Computed values

* YGaAl₆N₈ [#111], neutral Cu at an interstitial site, 32-atom cell, chemical potentials of the pure elements: AM05 (remark: doubtful: it includes the strain energy of another functional's geometry) defect formation enthalpy ΔHf 5.17 eV
* LaRuIn₅ [#123], neutral Ru self-interstitial, 28-atom cell, chemical potentials of the pure elements: GGA-PBEsol defect formation enthalpy ΔHf 1.07 eV
* MgMnVP₂O₈F₂ [#2], neutral O vacancy (site 4 of 4), 30-atom cell, chemical potentials of the pure elements: GGA-PBEsol defect formation enthalpy ΔHf 4.41 eV
* Mg15Si [P-6m2], neutral Mg vacancy (site 3 of 5), 48-atom cell, Si-rich: r²SCAN defect formation enthalpy ΔHf 0.84 eV
* IrNi₁₄Ga [#38], neutral Ni vacancy (site 6 of 7), 48-atom cell, chemical potentials of the pure elements: GGA-PBEsol defect formation enthalpy ΔHf 1.29 eV
* Ag₆ZnGa₅ [#12], neutral Ga vacancy (next to 6 Ag, 5 Ga and 1 Zn), 36-atom cell, chemical potentials of the pure elements: GGA-PBEsol defect formation enthalpy ΔHf 0.48 eV
* Co₃Ga₃Ge [#166], neutral Co antisite on the Ge site, 28-atom cell, chemical potentials of the pure elements: HSE (remark: doubtful: it includes the strain energy of another functional's geometry) defect formation enthalpy ΔHf -0.46 eV
* Ag₄Al₃ [#1], neutral Ag vacancy (site 3 of 4), 28-site supercell, μ_Al at the Al-rich limit: SevenNet-l3i5 (machine-learned potential) defect formation enthalpy ΔHf 0.52 eV
* Si₃Ge₂Sn [#6], neutral Sn antisite on the Si site (site 3 of 6), 24-atom cell, chemical potentials of the pure elements: r²SCAN defect formation enthalpy ΔHf 0.25 eV
* CsAcSSe [#160], neutral Cu at an interstitial site, 28-atom cell, chemical potentials of the pure elements: r²SCAN defect formation enthalpy ΔHf 2.10 eV
* Mo2VO6 [P42/mnm], neutral O vacancy (site 1 of 2), 36-atom cell, from the pure elements: GGA-PBEsol (remark: doubtful) defect formation enthalpy ΔHf 5.14 eV
* Ti₂Co₄Al₃ [#164], neutral Ti antisite on the Co site (8-fold site), 36-atom cell, chemical potentials of the pure elements: SevenNet-0 (machine-learned potential) defect formation enthalpy ΔHf 1.08 eV
* SrCaMnSe₃ [#63], neutral Se vacancy (6-fold site), 36-atom cell, chemical potentials of the pure elements: HSE (remark: not the ground state; doubtful: it includes the strain energy of another functional's geometry) defect formation enthalpy ΔHf 4.26 eV
* TiMo2TaSi4 [Pmm2], neutral Mo-on-Ti antisite, 32-atom cell, from the pure elements: r²SCAN defect formation enthalpy ΔHf 1.05 eV
* Sc₆AsP₂Sb₃ [#12], neutral O at an interstitial site, 36-atom cell, chemical potentials of the pure elements: r²SCAN defect formation enthalpy ΔHf -1.79 eV
* Zr5Ru6Al [Immm], neutral Ru-on-Zr antisite (site 3 of 3), 24-atom cell, from the pure elements: GGA-PBEsol defect formation enthalpy ΔHf 2.81 eV